{"compound": "clean (100)-oriented TiN surface", "system": "MoO2Cl2 adsorbed on a full inhibitor layer of acetic acid (bound by AcOH → C2H3O2* + ½ H2; 5.6 per nm²), less one molecule per cell,, slab cell with a surface area of 1.78 nm²", "method": "r2SCAN+rVV10", "remark": "not checked against measurements", "energy change on adsorption of the intact molecule (negative if bound) [eV]": -3.00}
{"compound": "amorphous HfO2 film surface with an areal OH density of 6.7/nm²", "system": "HfCl4 adsorbed on a full inhibitor layer of 1,2-ethanedithiol (bound by ethanedithiol + OH* → C2H5S2* + H2O; 3.3 per nm²), slab cell with a surface area of 1.19 nm²", "method": "rev-vdW-DF2//r2SCAN+rVV10", "remark": "not checked against measurements; one patch of a glass that a learned potential made", "energy change on adsorption of the intact molecule (negative if bound) [eV]": -1.00}